DFT results

According to r2SCAN+DMFT at 600 K with a fixed double counting, tetragonal YFe2GeSi (I4mm) (double counting: fixed, bands: r2scan, kelvin: 600) has a DMFT magnetic-ion character of the band-edge states (lesser of the two edge values, 0 if there is no gap or a broad band defines it) of 0.00 %.

According to r2SCAN+rVV10, Cu2Ge2MoTe5 (P-1) has a volume of 25 Å3/atom.

At the PET-MAD, harmonic, on a structure that the potential relaxed and DFT didn't level, monoclinic lead zirconium oxide (Pb2ZrO5) (P21/c) shows a lowest zone-center optical phonon frequency (MLIP, imaginary shown as negative) of 29 cm⁻¹, a ML-potential frequency of the top Gamma-point phonon excluding the LO shift of 720 cm⁻¹, a MLIP-predicted frequency of the softest cell-doubling mode (negative for an unstable mode) of 16 cm⁻¹, a MLIP minimum phonon frequency ω_min (negative if imaginary, otherwise 0) of 0 cm⁻¹, a MLIP maximum phonon frequency of 720 cm⁻¹ and an average phonon frequency from a machine-learning interatomic potential of 286 cm⁻¹.

At the r²SCAN level, the (001) face of tetragonal tungsten molybdenum silicide (W2MoSi3) (P4/nmm) shows a surface energy per unit area of 2.4 J m-2.